Computed values

## out-diffusion of oxygen at the C54-TiSi<sub>2</sub>(111) surface with Si termination, axes a < b < c, the most weakly bound atom of an adsorbed layer of 4.4 O atoms/nm² (3 per cell), with the others left on the surface, from its most stable site up to 2.15 Å deep to that on the surface
rev-vdW-DF2 + harmonic transition-state theory results
remark: not checked against measurements; the clean surface is partly reconstructed; metastable, as a structure with a displaced host atom lies lower
log₁₀[k(200 °C)/s⁻¹]: 11.6
log₁₀[k(300 °C)/s⁻¹]: 11.9
log₁₀[k(400 °C)/s⁻¹]: 12.0

## outward hopping of atomic H at the Cu(111) facet, initial state: most stable subsurface site down to 2.15 Å, final state: most stable surface site, 2.0 H atoms nm⁻², tunneling excluded
r2SCAN+rVV10 + harmonic transition-state theory on rescaled rev-vdW-DF2 geometries and vibrations results
log₁₀[k(200 °C)/s⁻¹]: 12.0
log₁₀[k(300 °C)/s⁻¹]: 12.2
log₁₀[k(400 °C)/s⁻¹]: 12.3

## migration of the H atom deeper into Al<sub>3</sub>Ta at its Al-terminated (110) surface, the most weakly bound atom of an adsorbed layer of 10.0 H atoms/nm² (7 per cell), with the others left on the surface, from its most stable site on the surface to that up to 2.15 Å deep, no tunneling
rev-vdW-DF2 + harmonic transition-state theory results
remark: not checked against measurements
log₁₀[k(200 °C)/s⁻¹]: 3.7
log₁₀[k(300 °C)/s⁻¹]: 5.4
log₁₀[k(400 °C)/s⁻¹]: 6.5

## hydrogenated a-SiC containing 42 atom % H (Si<sub>40</sub>C<sub>44</sub>H<sub>60</sub> supercell), reaction Si-CH3 + HCl → Si-Cl + CH4 of one molecule with one Si-CH3 bond, at one 1.89 Å bond picked for a low product, with the attacked Si bonded to 4 C, and the leaving C to 3 H and 1 Si at angles of 104°, 109° and 122° to the bond
transition-state theory on r2SCAN+rVV10 results
remark: not checked against measurements; the glass is a bond-switching model; may be several orders of magnitude too high; the highest of 2 saddles; no tunnelling or back reaction
log10 of the rate constant in s⁻¹ from the pre-reaction complex at 25 °C: -15.0
lg r at 25 °C (reaction frequency r per bond in s⁻¹, gas uptake equilibrated at 1 bar): -16.7

## glassy Ta<sub>2</sub>O<sub>5</sub>, reaction Ta-O + NH3 → Ta-NH2 + H-O of one molecule with one Ta-O bond, single typical site: bond length 2.07 Å, Ta under attack with 6 O neighbors, departing O with 3 Ta neighbors and angles to the bond of 106° and 106°
transition-state theory on r2SCAN+rVV10 results
remark: not checked against measurements; a learned potential made the glass; other bonds change too; the search is unsure in glasses with a metal; includes the molecule's move from another atom, where it may react more easily; rough, as the saddle's unstable mode wasn't resolved; the attacked bond doesn't fully break; a higher saddle may lie on the way; no tunnelling or back reaction
log10 of the rate constant in s⁻¹ from the pre-reaction complex at 400 °C: 3.8
log10 of the rate constant in s⁻¹ from the pre-reaction complex at 900 °C: 7.8

## outward diffusion of N at the ferromagnetic Co(0001) surface, N areal density 2.1 nm⁻², from the energetically preferred site 2.15–4.3 Å below the surface to that in the top 2.15 Å
r2SCAN+rVV10 + harmonic transition-state theory on rescaled rev-vdW-DF2 geometries and vibrations results
log₁₀[k(200 °C)/s⁻¹]: -5.6
log₁₀[k(300 °C)/s⁻¹]: -2.3
log₁₀[k(400 °C)/s⁻¹]: -0.1

## outward diffusion of B at the Rh(111) surface, 1.8 B atoms/nm², from its most stable site up to 2.15 Å deep to that on the surface
rev-vdW-DF2 + harmonic transition-state theory results
remark: not checked against measurements
log₁₀[k(200 °C)/s⁻¹]: -3.2
log₁₀[k(300 °C)/s⁻¹]: -0.3
log₁₀[k(400 °C)/s⁻¹]: 1.7

## gas-phase reaction Si(CH3)3(OC(CF3)(CHC(CF3)(O))) → Hhfac + Si(CH2)(CH3)2, Hhfac: hexafluoroacetylacetone (enol)
transition-state theory on r2SCAN-D4//ωB97M-V with Lindemann falloff results
remark: the same calculation in ωB97M-V missed its lab check on main-group rates; the saddle lies below the separated products
log10(k/s⁻¹) at 300 °C and 100 Pa N<sub>2</sub>: -12.0

## amorphous SiCN:H with a hydrogen content of 39 at.% (simulation cell Si<sub>36</sub>N<sub>22</sub>C<sub>28</sub>H<sub>54</sub>), reaction Si-N + CH3OH → Si-OCH3 + H-N of one molecule with one Si-N bond, one representative scissile bond of 1.72 Å making angles of 113° and 121° at N, first shells: 2 N and 2 C around the attacked Si, 3 Si around the leaving N
transition-state theory on r2SCAN+rVV10 results
remark: not checked against measurements; the glass is a bond-switching model; may be several orders of magnitude too high; the attacked bond doesn't fully break; no tunnelling or back reaction
log10 of the rate constant in s⁻¹ from the pre-reaction complex at 25 °C: -25.3
lg r at 25 °C (reaction frequency r per bond in s⁻¹, gas uptake equilibrated at 1 bar): -25.3

## near-surface diffusion of atomic N into the Ru(0001) slab, θ_N = 1.7 atoms/nm², lowest surface minimum → lowest subsurface minimum ≤ 2.15 Å deep
rev-vdW-DF2 + harmonic transition-state theory results
log₁₀[k(200 °C)/s⁻¹]: -16.5
log₁₀[k(300 °C)/s⁻¹]: -11.4
log₁₀[k(400 °C)/s⁻¹]: -7.8

## outward diffusion of N at the Al-terminated RuAl(100) surface, 1.4 N atoms/nm², from its most stable site 2.15 to 4.3 Å deep to that up to 2.15 Å deep
r2SCAN+rVV10 + harmonic transition-state theory on rescaled rev-vdW-DF2 geometries and vibrations results
remark: not checked against measurements
log₁₀[k(200 °C)/s⁻¹]: -16.9
log₁₀[k(300 °C)/s⁻¹]: -11.6
log₁₀[k(400 °C)/s⁻¹]: -7.9

## C diffusion in Ir toward the stepped (211) surface, 1.4 C/nm², subsurface (≤ 2.15 Å deep) → surface, most stable site of each
r2SCAN+rVV10 + harmonic transition-state theory on rescaled rev-vdW-DF2 geometries and vibrations results
log₁₀[k(200 °C)/s⁻¹]: 12.5
log₁₀[k(300 °C)/s⁻¹]: 12.6
log₁₀[k(400 °C)/s⁻¹]: 12.6

## gas-phase reaction Zn(C2H5)(dmap) → Zn(C2H5)(CH3) + CH3N(CH3)CH2CHO, dmap: 1-dimethylamino-2-propoxide
transition-state theory on ωB97M(2)//PBE0-D3(BJ) with Lindemann falloff results
remark: the same calculation in ωB97M-V missed its lab check on main-group rates
log10(k/s⁻¹) at 300 °C and 100 Pa N<sub>2</sub>: -5.0

## gas-phase reaction cyclo[C(CH2CH3)CH2CH2CH2CH2CH] → cyclo[C(CH2CH3)CHCH2CH2CHCH] + H2
transition-state theory on CCSD(T)//PBE0-D3(BJ) with Lindemann falloff results
remark: the same calculation in ωB97M-V missed its lab check on main-group rates
log10(k/s⁻¹) at 300 °C and 100 Pa N<sub>2</sub>: -10.8

## near-surface diffusion of atomic S into the Al(111) slab, θ_S = 2.0 atoms/nm², lowest surface minimum → lowest subsurface minimum ≤ 2.15 Å deep
r2SCAN+rVV10 + harmonic transition-state theory on rescaled rev-vdW-DF2 geometries and vibrations results
remark: not checked against measurements
log₁₀[k(200 °C)/s⁻¹]: -16.3
log₁₀[k(300 °C)/s⁻¹]: -11.2
log₁₀[k(400 °C)/s⁻¹]: -7.6

## inward diffusive transport of B at the mixed Al–Sc termination of Al<sub>3</sub>Sc(111), 1.1 B nm⁻², initial state: lowest-energy site ≤ 2.15 Å deep, final state: lowest-energy site 2.15–4.3 Å deep
r2SCAN+rVV10 + harmonic transition-state theory on rescaled rev-vdW-DF2 geometries and vibrations results
remark: not checked against measurements; a host atom moved far off its site
log₁₀[k(200 °C)/s⁻¹]: -10.4
log₁₀[k(300 °C)/s⁻¹]: -6.4
log₁₀[k(400 °C)/s⁻¹]: -3.6